First-principles data

| Compound | Case | Functional | Remark | Alloy formation energy referenced to the corresponding TaS<sub>2</sub> and VS<sub>2</sub> sheets [meV per atom] |
|---|---|---|---|---|
| VTa<sub>2</sub>S<sub>6</sub> | two-dimensional (2D) nanosheet | SevenNet-0 (machine-learned potential) | doubtful: the cell and its end members may not have kept one structure | -6.989 |